Simulation summary

- Li₂Zn₂TeO₆ (C2/m, #12): hybrid DFT (HSE06) theoretical Eg^dir 4.28 eV
- CuInSnS3 (Cmc21): HSE06+D3 theoretical Eg^dir 1.56 eV, theoretical band gap including spin-orbit coupling 1.43 eV, ρ 5.24 g/cm^3, E_hull (compound itself excluded from the hull) 83 meV/atom
- Ba₃Al₂P₄ (Pnma, #62): hybrid DFT (HSE06) theoretical Eg^dir 2.00 eV
- Yb₂Te₅O₁₃ (P1̄, #2): hybrid DFT (HSE06) theoretical Eg^dir 3.74 eV
- BaCaSi (Pnma, #62): hybrid DFT (HSE06) theoretical Eg^dir 0.66 eV, theoretical band gap including spin-orbit coupling 0.66 eV
- In₂GeTe₄ (I4̄, #82): hybrid DFT (HSE06) theoretical Eg^dir 1.68 eV
- CaIn₂P₂ (P6₃/mmc, #194): hybrid DFT (HSE06) theoretical Eg^dir 1.29 eV, theoretical band gap including spin-orbit coupling 1.13 eV, ρ 4.45 g/cm^3, E_hull (compound itself excluded from the hull) -56 meV/atom
- Ta₃TeI₆Br (Cm, #8): HSE06+D3 theoretical Eg^dir 1.19 eV, theoretical band gap including spin-orbit coupling 1.13 eV, ρ 7.81 g/cm^3, E_hull (compound itself excluded from the hull) -2 meV/atom